Computed values

Compound  Space group  System  Functional  Remark  Result
AgAu  P-6m2  -  LAK  doubtful  density of states within about 0.2 eV of the Fermi level 0.276 states/eV per atom
CdFeO2  P4/mmm  -  DFT (PBEsol)  -  density of states within about 0.2 eV of the Fermi level 0.501 states/eV per atom; mean Fermi velocity 3.608 10⁵ m/s; spin polarisation near the Fermi level -63.84 %; largest spin moment on one atom 2.705 μB
AuCa2InO4  P4/mmm  -  LAK  -  density of states within about 0.2 eV of the Fermi level 0.148 states/eV per atom
HgPbTe2  R-3m  P = 3 GPa  r2SCAN meta-GGA  -  density of states within about 0.2 eV of the Fermi level 0.322 states/eV per atom; mean Fermi velocity 6.869 10⁵ m/s
N5Nb3Ti2  C2/m  uniaxial strain ∥ [100]: +1%  r2SCAN meta-GGA  -  density of states within about 0.2 eV of the Fermi level 0.404 states/eV per atom; energy relative to the unstrained cell 0.518 meV/atom; uniaxial stress, positive in tension 2.206 GPa
PdPt2Si4Ti  Pm  ε_biax = -1.5% in the (001) plane  DFT-LDA  -  density of states within about 0.2 eV of the Fermi level 0.581 states/eV per atom; energy relative to the unstrained cell 5.405 meV/atom; mean in-plane stress, positive in tension -3.991 GPa
B2 AgGd  -  -  DFT-LDA  doubtful  density of states within about 0.2 eV of the Fermi level 1.137 states/eV per atom; spin polarisation near the Fermi level -25.13 %
rock-salt CeS  -  -  TPSS  doubtful  density of states within about 0.2 eV of the Fermi level 2.041 states/eV per atom
Bi7As3  Cm  -1% biaxial strain in the (010) plane  DFT-LDA  doubtful  density of states within about 0.2 eV of the Fermi level 0.144 states/eV per atom
F4HgSc  R-3m  -  r2SCAN meta-GGA  -  density of states within about 0.2 eV of the Fermi level 0.150 states/eV per atom
C3GeSi3Sn  P3m1  -  r2SCAN meta-GGA  -  density of states within about 0.2 eV of the Fermi level 0.195 states/eV per atom
CN2NbTi2  Immm  -  WC  -  density of states within about 0.2 eV of the Fermi level 0.362 states/eV per atom